DFT results

Task: estimate the rev-vdW-DF2 result for O₂* → 2 O* on hfac-precovered Rh(111) (1.3 hfac nm⁻²) (1.57 nm² cell, hfac: hexafluoroacetylacetonate).
Answer: O-O distance in the transition state (breaking bond) 1.68 Å, magnitude of the transition state's imaginary frequency (rigid slab) 398 cm-1, net Bader charge on the adsorbate in the transition state -0.86 e and zero-point correction to the forward barrier -0.03 eV